formula & system & functional & remark & standard deviation of the (+1/0) charge transition level above the VBM across sites [eV] \\
\hline
amorphous O₆₀Al₄₀ & thallium atom occupying an aluminum site & HSE06 hybrid DFT & this method failed its lab check; a learned potential made the glass; the carrier often lies away from the defect & 0.31 \\
amorphous Si3N4 & C on Si's site & HSE06 hybrid DFT & this method failed its lab check in oxides; a learned potential made the glass; the carrier often lies away from the defect & 0.24 \\